First-principles data

Calculations on CaI2 (P-3m1) with rev-vdW-DF2 yield a V/N of 40 A^3/atom.
With r²SCAN, we obtain for CaHf3N4 (R-3m) a V/N of 12 A^3/atom.
With r²SCAN, we obtain for KBa8Pt4 (C2/m) a V/N of 47 A^3/atom.
Calculations on ZrTa3C4 (I4/mmm) with r²SCAN yield a V/N of 12 A^3/atom.